Simulation summary

| Formula | Method | Shortest adsorbate-to-substrate C–Cu bond distance [Å] | Shortest adsorbate-to-substrate O–Cu bond distance [Å] | Internal C-H bond length of the adsorbate [Å] | Internal C-O bond length of the adsorbate [Å] |
|---|---|---|---|---|---|
| HCHO adsorbed on Cu(111) | rev-vdW-DF2 | 2.08 | 2.08 | 1.10 | 1.33 |